{"compound": "bare Cu2O(111)", "system": "surface Cu atom (bonded to O; 3.0 Å below the adsorbate-free surface's top heavy atom; one of 3 alike) beside reacted GaEt3 (split into C4H10Ga (on O) and C2H5CuO (with CuO from the slab, with no bond to the surface)), coverage 0.81 per nm²", "method": "r2SCAN+rVV10", "remark": "another termination may be more stable; the surface is metastable, as it has a lower form; includes a rearrangement of the slab; other products may be lower", "r(Cu-O) [angstrom]": 1.97}